Simulation summary

La3O4At in P4/mmm, Ba_La (4-fold site), 1 out of 12 / r2SCAN / lattice constant a 4.184 Å / lattice constant c 9.958 Å / mean distance from the doped site to its 4 nearest neighbours 2.558 Å / change in volume per atom 1.594 %
Lu3BiO3 in C2/m / r2SCAN / lattice constant a 12.82 Å / lattice constant b 3.800 Å / lattice constant c 11.51 Å